cristobalite-type BPO4 (space group I-4); r2SCAN; net magnetic moment μ: 0.00 μ_B/atom
Tb$_4$Bi$_3$Te (space group I4/mmm, No. 139); RPBE (remark: +0.48 eV on another face); H adsorption energy (RPBE): 0.17 eV